First-principles data

At the ωB97M-V/SMD//B3LYP-D4 with no outer waters level, [Zr(C2H3O2)2(OH)3]− in water (distorted pentagonal bipyramidal, singlet, ligand bound by 4 carboxyl O; ligand, in any protonation state: acetate) shows a minimum Wiberg bond order between Zr and a carboxyl O of the ligand of 0.29, a WBI_max for Zr–O(carboxyl) of 0.34, a lowest Zr–OH WBI of 0.76 and a greatest Wiberg bond index from Zr to a hydroxido ligand of 0.80.
At the rev-vdW-DF2//r2SCAN+rVV10 level, the etch step (*O)3Si(OH) + HF(g) + NH3(g) → (*O)2SiF(OH) + *OH + NH3(g) (HF breaking the Si-O back bond, with NH3 as the proton's relay) on amorphous SiO2 surface bearing 4.1 OH per square nanometre (one Si at the site coordinated before the step to O at 1.60, 1.63, 1.64 and 1.64 Å, 1.45 nm² simulation cell) (remark: not checked against measurements; a proton is already shared or passed in the adsorbed state; one patch of a glass that a learned potential made; one site of one small amorphous model; the surface is metastable, as it has a lower form) shows a co-adsorption energy of both molecules before reaction (negative if bound) of -1.81 eV.